r2SCAN gives As1 Hf1 Nb1 P1 in No. 186 a calculated density of 8.744 g/cc, an average distance from each atom to its closest neighbor of 2.555 angstrom, an a of 3.686 angstrom, a c of 12.18 angstrom and a mean Nb-site bond distance (CN = 6) of 2.605 angstrom. M08-SO gives tin platinum oxide (SnPt₃O₈) in No. 12 a theoretical electronic band gap of 5.3 eV. r2SCAN+D3(BJ)-ATM predicts that Cl4 F2 Ge1 Rb2 in No. 139 has a theoretical direct gap Eg,dir of 3.564 eV. mBEEF predicts that Ba4ClF7 in Pm has an average volume per atom of 21 Å^3/atom. MACE-MPA-0 (machine-learned potential) gives Br1 Ca1 Cl1 O2 Sr2 in No. 107 a Hill-averaged shear modulus GH of 23.63 GPa, a modulus of elasticity (Hill average) of 61.17 GPa, a c11 of 116.2 GPa, a c12 of 43.91 GPa, a c13 of 18.00 GPa and a c33 of 73.81 GPa. PET-OMAD-S (machine-learned potential) gives BaGa2Te4 in P4/nbm an average volume per atom of 34 Å^3/atom. PET-OMAD-S (machine-learned potential) predicts that potassium lead selenide (K₂PbSe₂) in No. 164 has a c44 of 13.78 GPa, a Poisson's ratio from the Hill-averaged bulk and shear moduli of 0.328, a polycrystalline longitudinal sound velocity of 2.850 km/s, a transverse elastic wave velocity in the polycrystal of 1.442 km/s and an elastic Debye temperature θD of 151.5 K. PBEsol gives LuSc₄ intermetallic in No. 139 a ΔHf of 0.1 eV per atom. MGGAC gives beryllium manganese telluride (BeMn₃Te₄) in No. 156 (with the lattice vectors of BeCd₃Te₄) a net magnetic moment μ of 1.9 μ_B/atom. r2SCAN predicts that NiAl₂ intermetallic in No. 71 has an average volume per atom of 14 Å^3/atom. MS-B86bl gives Au₅Sn intermetallic in No. 5 (remark: doubtful: it includes the strain energy of another functional's geometry) a ΔHf of -0.1 eV per atom. When Au5Sn (ζ′, hcp, R32) is measured, the formation enthalpy is -34.8 kJ/mol. PBE0 gives barium strontium magnesium phosphide (BaSrMgP₂) in No. 36 an elastic Debye temperature θD of 303.7 K.